compound & theory & remark & specific resistance [fΩ m²] & mean electron reflection probability (incident from the (1 -11 5) grain) [%] & mean electron reflection probability (incident from the (-1 -1 1) grain) [%] & Landauer conductance per area [×10¹⁵ S/m²] \\
\hline
asymmetric 44.4° grain boundary (1 -11 5)/(-1 -1 1) (Σ21) in fcc Cu & LAK + Landauer transport & the same calculation in r2SCAN missed its lab check & 0.213 & 20.8 & 18.1 & 0.9134 \\